{"compound": "Mo2Ir2PtB5", "space_group": "Imm2, no. 44", "method": "r2SCAN", "ρ [g/cm³]": 12.77, "energy above the convex hull of competing phases [meV per atom]": 17, "cohesive energy [eV per atom]": 6.59, "DOS(E_F) [per eV per atom]": 0.41}
{"compound": "MgMn3O4", "space_group": "Pm-3m", "method": "r2SCAN+U", "E_form [eV per atom]": -2.2}
{"compound": "Zr2BeSi", "space_group": "P21/m, no. 11", "method": "r2SCAN", "bulk modulus B [GPa]": 134}
{"compound": "pseudobrookite ferric titanate (011)", "system": "on: cation", "method": "r2SCAN+U", "adsorption energy of H2O at a cation site [eV]": -1.09}
{"compound": "LaPdIn (10-11)", "space_group": "P-62m, no. 189", "method": "r2SCAN", "surface energy [J m-2]": 1.1}
{"compound": "polar orthorhombic zirconium dioxide", "system": "In incorporated on the Zr sublattice", "method": "r2SCAN, against HSE06's band edges", "position of the defect's donor level below E_CBM [eV]": 4.79, "acceptor level position above E_v [eV]": 0.80, "depth of the defect's deepest level from the nearer band edge [eV]": 0.80}
{"compound": "CuGeAsS (121)", "space_group": "I212121, no. 24", "method": "r2SCAN", "surface energy [J m-2]": 0.5}
{"compound": "NaLiO", "space_group": "P4/nmm, no. 129", "method": "r2SCAN", "net magnetization [μ_B/atom]": 0.0}
{"compound": "CoNbO4", "space_group": "C2/m, no. 12", "method": "HSE06", "calculated bandgap energy [eV]": 3.4}
{"compound": "wolframite-type magnesium molybdate", "method": "r2SCAN", "ε_∞ (r2SCAN)": 4.39}
{"compound": "Pt6AlSn (111)", "space_group": "P4/mmm, no. 123", "method": "r2SCAN", "remark": "perhaps lowered by a distortion", "surface energy [J m-2]": 1.8}
{"compound": "jeppeite (potassium hexatitanate)", "space_group": "C2/m, no. 12", "method": "r2SCAN", "bulk modulus B [GPa]": 128}